Computed values

[HISS] an O vacancy with added 2 H near the interface of amorphous Al2O3 on amorphous SiO2, 5.2 Å into the amorphous Al2O3 from interface 1 (remark: one site in one model; a metastable level in HSE06; the passivant doesn't stay bonded at the defect; the same calculation in HSE06 missed its lab check): (+1/0) charge transition level above the VBM of amorphous Al2O3 = 2.38 eV